Simulation summary

Ba2Pt6AlP [R-3m] by r²SCAN → L* 75, CIELAB red-green coordinate a* -1, b* value -1, CIELAB chroma 1
Ce<sub>2</sub>Cs<sub>2</sub>S<sub>5</sub> [Cmce] by r²SCAN+rVV10 → compression modulus 44 GPa